Computed values

formula & space group & case & theory & surface energy per unit area [J m-2] \\
\hline
GaNi$_{2}$Mg$_{3}$La$_{3}$(20-21) slab & P-62m, #189 & spin-unpolarized & GGA-PBEsol & 1.00 \\
Zr$_{3}$Sc$_{8}$Na$_{3}$S$_{16}$(10-14) slab & R3m, #160 & - & GGA-PBEsol & 0.57 \\
PdNiMo(001) slab & Pmmn, #59 & spin-unpolarized & r²SCAN & 2.09 \\
Sr4Bi2O & I4mm & (110) surface & r²SCAN+rVV10 & 0.74 \\
Os$_{3}$ReTa$_{3}$Lu(01-12) slab & R-3m, #166 & - & r²SCAN & 2.76 \\
BeSiB2 & I41/amd & (116) surface & r²SCAN & 1.49 \\
SnSrSe$_{2}$(10-17) slab & R-3m, #166 & - & r²SCAN+rVV10 & 0.38 \\
CuCs$_{2}$SbO$_{4}$(010) slab & P2$_{1}$/m, #11 & - & r²SCAN & 0.29 \\